We ran rev-vdW-DF2//r2SCAN+rVV10 on an inhibitor layer of benzoic acid (bound by PhCOOH → C7H5O2* + ½ H2) on pristine Cu(111) (1.48 nm² supercell) (remark: r2SCAN+rVV10 missed its lab check on layers' densities and losses) and found that its reaction energy per added molecule from 0 to 0.7 per nm² is -0.62 eV, its reaction energy per added molecule from 0.7 to 1.3 per nm² is -0.78 eV, its reaction energy per added molecule from 1.3 to 2 per nm² is -0.82 eV, its reaction energy per added molecule from 2 to 2.7 per nm² is -0.90 eV, its reaction energy per added molecule from 2.7 to 3.4 per nm² is -0.91 eV and its reaction energy per added molecule from 3.4 to 4 per nm² is -1.12 eV. We ran optB88-vdW//r2SCAN+rVV10 on an inhibitor layer of butylamine (bound by BuNH2 → C4H10N* + ½ H2) on bare TiN(100) slab (1.78 nm² supercell) (remark: r2SCAN+rVV10 missed its lab check on layers' densities and losses) and found that its reaction energy per added molecule from 0 to 0.6 per nm² is -0.91 eV, its reaction energy per added molecule from 0.6 to 1.1 per nm² is -0.95 eV, its reaction energy per added molecule from 1.1 to 1.7 per nm² is -1.17 eV, its reaction energy per added molecule from 1.7 to 2.2 per nm² is -1.09 eV, its reaction energy per added molecule from 2.2 to 3.4 per nm² is -1.06 eV and its reaction energy per added molecule from 3.4 to 3.9 per nm² is -1.11 eV. When an ordered monolayer of the thiol C8H18S (R-SH → RS* + H*, R = octyl, H* on a surface anion) on bare monoclinic HfO2(-111) substrate is calculated with optB88-vdW on rev-vdW-DF2 geometries (remark: not checked against measurements; a small difference, which magnifies errors; at one density or more, protons moved, so the layer isn't quite the equation's product), the incremental reaction energy per added molecule (2.29 → 4.58 nm⁻², negative if exothermic) is -1.6 eV. When an inhibitor layer of imidazole (bound by imidazole → imidazole*) on a-SiO2 slab with 4.1 surface OH per nm² (1.45 nm² supercell) is calculated with rev-vdW-DF2//r2SCAN+rVV10 (remark: r2SCAN+rVV10 missed its lab check on layers' densities and losses; one patch of a glass that a learned potential made; the slab has a lower form; this layer may not form), the reaction energy per added molecule from 4.1 to 4.8 per nm² is -0.73 eV and the reaction energy per added molecule from 4.8 to 5.5 per nm² is 0.20 eV. We ran BEEF-vdW on rev-vdW-DF2 geometries on an ordered monolayer of the phosphonic acid C12H27O3P (R-PO(OH)2 → RPO3* + H2, R = dodecyl) on clean gold (111) surface (remark: not checked against measurements; without the herringbone reconstruction; a small difference, which magnifies errors) and found that its incremental reaction energy per added molecule (3.43 → 3.92 nm⁻², negative if exothermic) is 1.5 eV and its incremental reaction energy per added molecule (3.92 → 4.58 nm⁻², negative if exothermic) is 2.0 eV. We ran ωB97M-V//r2SCAN+rVV10 on an inhibitor layer of pyridine (bound by pyridine → pyridine*) on a-Al2O3 slab with 7.2 surface OH per nm² (1.11 nm² supercell) (remark: r2SCAN+rVV10 missed its lab check on layers' densities and losses; one more molecule would fit; one patch of a glass that a learned potential made; the slab has a lower form) and found that its reaction energy per added molecule from 0 to 0.9 per nm² is -1.48 eV and its reaction energy per added molecule from 0.9 to 1.8 per nm² is -0.98 eV. When an inhibitor layer of benzoic acid (bound by PhCOOH → C7H5O2* + ½ H2) on pristine Ru(0001) (1.57 nm² supercell) is calculated with RPBE//r2SCAN+rVV10 (remark: r2SCAN+rVV10 missed its lab check on layers' densities and losses), the reaction energy per added molecule from 0 to 0.6 per nm² is -0.69 eV, the reaction energy per added molecule from 0.6 to 1.3 per nm² is -0.55 eV, the reaction energy per added molecule from 1.3 to 1.9 per nm² is -0.45 eV and the reaction energy per added molecule from 1.9 to 2.5 per nm² is 0.63 eV. When an inhibitor layer of aniline (bound by aniline + OH* → C6H6N* + H2O) on amorphous WO3 slab with a surface OH density of 4.1 per nm², modeling the native oxide on tungsten (1.46 nm² supercell) is calculated with rev-vdW-DF2//r2SCAN+rVV10 (remark: r2SCAN+rVV10 missed its lab check on layers' densities and losses; one patch of a glass that a learned potential made; this layer may not form), the reaction energy per added molecule from 0 to 0.7 per nm² is -0.04 eV, the reaction energy per added molecule from 0.7 to 1.4 per nm² is -0.17 eV, the reaction energy per added molecule from 1.4 to 2 per nm² is 0.05 eV, the reaction energy per added molecule from 2 to 2.7 per nm² is 0.17 eV and the reaction energy per added molecule from 2.7 to 3.4 per nm² is 0.59 eV. When an inhibitor layer of (dimethylamino)trimethylsilane (bound by SiMe3(NMe2) → SiC3H9* + C2H6N*, opening a bond of the surface) on amorphous Si3N4 with 4.3 F and 4.3 NH per nm² (1.16 nm² cell) is calculated with r2SCAN+rVV10 (remark: this method missed its lab check on layers' densities and losses; another form might fill its gaps; one patch of a glass that a learned potential made; the slab has a lower form; this layer may not form), the reaction energy per added molecule from 0 to 0.9 per nm² is -0.82 eV and the reaction energy per added molecule from 0.9 to 1.7 per nm² is 1.27 eV. When an inhibitor layer of butylphosphonic acid (bound by BuPO3H2 → PC4H10O3* + ½ H2) on pristine Mo(110) (1.54 nm² supercell) is calculated with RPBE//r2SCAN+rVV10 (remark: r2SCAN+rVV10 missed its lab check on layers' densities and losses), the reaction energy per added molecule from 0 to 0.7 per nm² is -1.25 eV, the reaction energy per added molecule from 0.7 to 1.3 per nm² is -1.00 eV, the reaction energy per added molecule from 1.3 to 2 per nm² is -1.01 eV, the reaction energy per added molecule from 2 to 2.6 per nm² is -1.19 eV, the reaction energy per added molecule from 2.6 to 3.3 per nm² is -1.11 eV and the reaction energy per added molecule from 3.3 to 3.9 per nm² is -1.25 eV. We ran rev-vdW-DF2//r2SCAN+rVV10 on an inhibitor layer of butanal (bound by butanal → C4H7O* + ½ H2) on bare W(110) (1.48 nm² cell) (remark: r2SCAN+rVV10 missed its lab check on layers' densities and losses) and found that its reaction energy per added molecule from 4 to 4.7 per nm² is -0.03 eV. We ran rev-vdW-DF2 on an ordered monolayer of the alcohol C12H26O (R-OH → RO* + H*, R = dodecyl, H* on a surface anion) on bare monoclinic ZrO2(-111) substrate (remark: not checked against measurements; a small difference, which magnifies errors; at one density or more, protons moved, so the layer isn't quite the equation's product) and found that its incremental reaction energy per added molecule (2.25 → 4.51 nm⁻², negative if exothermic) is -2.1 eV.